First-principles data

r²SCAN molecular dynamics predicts that one impact of a neutral 35 eV Ar atom on pristine Cu(111) (incident along the normal, on a line that passes 0.71 Å from Cu at the top and 1.90 Å from Cu at the top, slab at 0 K) (remark: not checked against measurements; a longer run might end differently; one trajectory, not a mean) has a number of the slab's bonds left broken of 0.00.